Calculated properties

When the etch step *OH + *OH → *O + H2O(g) (H2O forming from OH and a neighbouring OH; once the site has reacted with 2 HCl) on pristine (010) facet of β-phase Ga<sub>2</sub>O<sub>3</sub> (1.37 nm² surface cell) is calculated with r2SCAN+rVV10 (remark: the saddle covers only a later part of the step; the surface is metastable, as it has a lower form), the O-H distance at the transition state (a bond that the reaction forms) is 1.03 Å, the scissile O–H bond length in the transition structure is 1.58 Å, the O-Ga distance at the TS (shorter of the two bonds cleaved) is 1.98 Å and the O-Ga bond length at the saddle point, longer of two broken bonds is 3.66 Å.